With HSE06, we obtain for the fluorine-on-oxygen substitutional defect in In₂O₃ (amorphous) (at an O site originally bonded to In at 2.13 Å, In at 2.14 Å, In at 2.31 Å, In at 2.34 Å, Fermi level at the conduction band minimum, against ½F2 and ½O2) (remark: a learned potential made the glass; not checked against measurements; one site in one model; the ion has left its site, so it's more like an interstitial near a neutral vacancy) a formation energy of the defect in the -1 charge state of -0.11 eV. With ωB97M-V/C-PCM//B3LYP-D4, we obtain for the reaction H₂O + SiCl₂(OH)₂ → HCl + SiCl(OH)₃ in aqueous solution (undissociated molecules at 1 mol/L in pure water, no explicit solvent) (remark: checked against only a few measurements) a G(products) − G(reactants) at 25 °C of -23.8 kJ/mol. Calculations on acetylacetone (enol) adsorbed on bare β-Ga2O3(010) (coverage 0.73 per nm², intact) with r2SCAN+rVV10 (remark: the surface is metastable, as it has a lower form; at best metastable, as a reacted form is lower in r2SCAN+rVV10; a bond of the surface opens) yield a largest change in O-H bond length on adsorption of -0.059 Å. Calculations on a C atom (in C4H10Ga; bonded to 3 H and C; one of 2 alike) of reacted GaEt3 (split into C4H10ClGa (with Cl from the slab, with no bond to the surface) and C2H5 (on Si)) on Si(100)-(2×1):Cl with Cl–Si–Si–Cl dimers (coverage 0.85 per nm²) with PBEsol ΔSCF on r2SCAN+rVV10 geometries (remark: its lab check passed, but had no case like this; other products may be lower) yield a C 1s core-electron binding energy (CEBE) from the adsorbate-free substrate's vacuum level on a scale anchored to one measured line of 289.50 eV.